DFT results

| Crystal | Symmetry | System | Functional | Remark | Change in the rigid work of separation per Ga atom (from the pure crystal's) [eV] | Peak traction (in rigid separation, estimated at r2SCAN's peak opening) [GPa] | Relative change in the peak traction (from the pure crystal's, estimated at r2SCAN's peak opening) [%] |
|---|---|---|---|---|---|---|---|
| Mo | Im-3m | cleavage through a sheet of Ga on Mo sites in the (100) plane, 2.52 Ga per nm² or 1 per 4 primitive cells of the plane, neutral cell, cut between atomic planes 1.58 Å apart | RPBE on rescaled r²SCAN geometries | not checked against measurements; may be of another magnetic state | -1.95 | 34.2 | -7.9 |